Crystal; Space group; Case; Method; Remark; Result
Gd₃YO; Pm3̄m, No. 221; 0.5 GPa; AM05; -; net moment 4.30 μB/atom
Cs₅AuO₂Se; P4/mmm, No. 123; at the lattice parameters of Cs₅AuO₂Te; SevenNet-l3i5 (machine-learned potential); without LO-TO splitting; top optical phonon 525 cm-1
Sc₂In₂YN₅; R3̄m, No. 166; -; revTPSS; -; hole mass (harmonic mean over directions) 0.413 m_e
In₅Ga₂As₇; R3m, No. 160; -; r²SCAN; without LO-TO splitting; top optical phonon 261 cm-1
SrRhNi; Imma; -; SevenNet-0 (machine-learned potential); -; volume 18.4 Å³/atom
Zr₂ZnAl; I4/mmm, No. 139; -; PBEsol; -; "elastic constant C13 92.80 GPa; elastic constant C33 152.6 GPa; elastic constant C44 94.91 GPa; Drude plasma energy (mean over directions) 4.501 eV; Drude plasma energy (in the basal plane) 5.029 eV; resistivity times mean free path, ρλ (mean over directions) 11.22 10⁻¹⁶ Ω m²"
MgTi₂Au₃; P4/mmm, No. 123; -; PBEsol; -; lowest optical phonon at the zone centre (negative if imaginary) 58.11 cm⁻¹
NbCoSi; P4/nmm, No. 129; -; HSE06; -; energy of formation -0.59 eV/atom
Sr2Hg4AlInSi2; C2; -; PBEsol; -; elastic Debye temperature 199.9 K
La₂NiSb; Amm2, No. 38; -; HSE06; -; energy of formation -0.79 eV/atom
PtAu4; I4/m; -; vdW-DF; doubtful; density of states within about 0.4 eV of the Fermi level 0.385 states/eV per atom
CH3Cl; Cmc21; at 6 GPa; r²SCAN+D3(BJ); -; lowest optical phonon at the zone centre (negative if imaginary) 130.0 cm⁻¹
YZn₂Si; Amm2, No. 38; -; PET-OMat-S (machine-learned potential); -; energy of formation -0.39 eV/atom
ZrNiCuSi₂; I4̄m2, No. 119; -; PBEsol; -; "lowest optical phonon at the zone centre (negative if imaginary) 165.3 cm⁻¹; resistivity from phonons at 300 K (in the basal plane) 11.87 μΩ cm; resistivity from phonons at 300 K (along c) 12.42 μΩ cm; electron-phonon coupling constant λ 0.172; electrons' mean free path at 300 K 14.41 nm"
ordered CdSe₀.₁₂₅Te₀.₈₇₅; P4̄m2, No. 115; -; BLYP+D3(BJ); -; hole mass (harmonic mean over directions) 0.156 m_e
LaScPt₂Zn; I4̄m2, No. 119; -; SevenNet-0 (machine-learned potential); without LO-TO splitting; top optical phonon 200 cm-1
ordered Hg₀.₅Cd₀.₅S₀.₅Se₀.₅; P6₃mc, No. 186; -; PET-OMat-S (machine-learned potential); -; volume 28.4 Å³/atom
PtFe₂Ni; R3̄m, No. 166; -; HSE06; -; theoretical band gap 0.00 eV
YRu2Zn2C; P4/mmm; -; optPBE-vdW; -; energy of formation -0.30 eV/atom
ZrAl₂B₆; R3̄m, No. 166; -; r²SCAN; -; energy of formation -0.28 eV/atom
Sr₂TeI₂; R3̄m, No. 166; -; optB88-vdW; -; "elastic constant C13 10.44 GPa; elastic constant C33 22.51 GPa; elastic constant C44 7.53 GPa; Poisson's ratio (Hill average) 0.273"
NaLiAgBi; F4̄3m, No. 216; at the lattice parameters of NaLiAgSb; LDA; without LO-TO splitting; top optical phonon 285 cm-1
MgPt₆Si; P4/mmm, No. 123; -; MACE-MPA-0 (machine-learned potential); -; volume 15.1 Å³/atom
CdSn₃O₄; Amm2, No. 38; -; r²SCAN+D3(BJ); -; energy of formation -1.30 eV/atom
Sc₆In₂O; Fm3̄m, No. 225; -; PBEsol; -; phonon-limited resistivity at 300 K 48.8 μΩ cm
TaVPd2; P4mm; -; PBEsol+DMFT; -; "largest lasting moment of a d shell in the paramagnet 0.600 μB; largest instantaneous moment of a d shell 1.982 μB; mass enhancement of the quasiparticles 1.445"
ScPd₂Zn₃; P6/mmm, No. 191; -; vdW-DF-C09; -; volume 15.7 Å³/atom
AuAlO₂; Pna2₁, No. 33; -; LDA; doubtful: it includes the strain energy of another functional's geometry; energy of formation -1.94 eV/atom
Ir₂In₂B; Immm, No. 71; -; LDA; -; density of states within about 0.2 eV of the Fermi level 0.315 states/eV per atom
ordered Cd₀.₅Hg₀.₂₅Zn₀.₂₅S; R3m, No. 160; +2% [11̄00] uniaxial strain; Stillinger-Weber (force field); -; lowest optical phonon at the zone centre (negative if imaginary) 47.79 cm⁻¹
tin monoarsenide; C2/m, No. 12; -; HSE06; -; theoretical band gap 0.50 eV
Cd₂ZnO₃; Cc, No. 9; -; PBEsol; -; energy of formation -1.15 eV/atom